1. ScAlBr4Cl2 [C2], temperature: 300: Boltzmann equation in r2SCAN+rVV10 average lattice thermal conductivity at 300 K (r2SCAN+rVV10) 2.07 W/mK, r2SCAN BTE phonon thermal conductivity κ$_{ph}$ in the direction of poorest heat conduction at 300 K 0.61 W/mK, κ$_L$,max/κ$_L$,min at 300 K (r2SCAN, BTE) 5.02, r2SCAN BTE mode-averaged phonon linewidth normalized by frequency at 300 K 2.93 %, relative coherence contribution to the lattice thermal conductivity at 300 K (BTE, r2SCAN) 6.26 %
2. cubic YOF [F$\bar{4}$3m, No. 216], temperature: 300: Boltzmann equation in PET-MAD, on a structure that the potential relaxed and DFT didn't Tr(κ$_L$)/3 at 300 K (BTE, ML interatomic potential) 11.70 W/mK, lattice thermal conductivity (LTC) along the highest-LTC direction, MLFF-based BTE, 300 K 11.70 W/mK, lowest principal lattice thermal conductivity (LTC) at 300 K from a phonon BTE calculation with a machine learning potential (MLP) 11.70 W/mK, lattice thermal conductivity anisotropy ratio κ$_{max}$/κ$_{min}$ at 300 K (BTE, machine-learned potential) 1.00, isotropic average of κ$_l$ at 300 K in the absence of isotopic disorder (MLFF-based Boltzmann transport calculation) 11.70 W/mK, mean ratio of phonon linewidth to phonon frequency at 300 K from the Boltzmann equation with MLIP force constants 2.80 %
3. ordered Zn$_6$Ga$_{0.5}$Al$_{1.5}$Sb$_4$Te$_5$ [P2$_1$2$_1$2, No. 18]: MPB, on r2SCAN+rVV10 with the gap of HSE06 minimum pitch between two waveguides at 1550 nm 1164 nm
4. Al$_4$Si$_3$O$_{12}$ [I$\bar{4}$2d, No. 122], temperature: 300: r2SCAN meta-GGA maximum directional lattice thermal conductivity at 300 K from the Boltzmann transport equation with r2SCAN 24.18 W/mK, κ$_L$ (avg., isotopically pure, 300 K, r2SCAN-BTE) 21.64 W/mK, four-phonon scattering fraction for heat-carrying modes at 300 K from the Boltzmann transport equation with r2SCAN 1.5 %, thermal-conductivity-weighted median phonon mean free path at 300 K from r2SCAN BTE calculations 89.3 nm, κ$_L$ along a at 300 K (BTE, r2SCAN) 24.18 W/mK, b-axis lattice thermal conductivity at 300 K from the Boltzmann transport equation with r2SCAN 24.18 W/mK